{"compound": "C at the Σ9 (114)[1-10] symmetric tilt grain boundary in bcc W", "system": "interstitial, 2.35 solute atoms per nm²", "method": "DFT (r2SCAN)", "shortest C-W distance [Å]": 2.19, "Bader charge of the C solute [e]": -1.64, "expansion normal to the boundary, relative to the clean one [Å]": 0.05}